HSE06-D3(BJ)//r2SCAN+rVV10 run on chlorinated monoclinic HfO2(-111), with 2.3 terminal Cl and 6.9 bridging Cl per nm², RuO4 adsorbed, 1.31 nm² cell (remark: not checked against measurements; includes the strain of a crowded layer) finished: molecular adsorption energy (negative if bound) = -0.47 eV
transition-state theory on optB88-vdW//r2SCAN+rVV10 run on clean tungsten (110) surface, MoO2Br2 adsorbed on a full inhibitor layer of butanethiol (bound by BuSH → C4H9S* + ½ H2; 6.1 per nm²), 1.48 nm² periodic slab, gas held at 10 Pa (remark: not checked against measurements; the adsorbed precursor is ionized, so this holds only at about one per cell; with estimated vibrations) finished: log10 of the equilibrium fractional coverage by the intact molecule, ignoring reactions (400 °C) = -7.7
transition-state theory on r2SCAN+rVV10 run on clean ruthenium (0001) surface, bis(ethylcyclopentadienyl)ruthenium adsorbed on a full inhibitor layer of butylsilane (bound by SiH3(nBu) → SiC4H10* + H2; 6.3 per nm²), 1.57 nm² periodic slab, gas held at 10 Pa (remark: not checked against measurements; the reference layer relaxed to a lower form; with estimated vibrations) finished: log10 of the equilibrium fractional coverage by the intact molecule, ignoring reactions (250 °C) = -8.6
transition-state theory on r2SCAN+rVV10 run on amorphous SiO2 with 4.1 OH per nm², reaction O-H* + Si(nBu)(OH)3 → O-Si(nBu)(OH)2* + H2O (Si(nBu)(OH)3 = butyltrihydroxysilane), 1.45 nm² cell, gas at 10 Pa (remark: this method missed its lab check on sticking probabilities; one patch of a glass that a learned potential made; the slab has a lower form; with estimated vibrations) finished: Arrhenius activation energy of the reaction from the adsorbed state (250 °C) = 1.14 eV, log10 of the reverse rate constant in s⁻¹ (250 °C) = -2.2, log10 of the reaction probability per collision (250 °C) = -6.7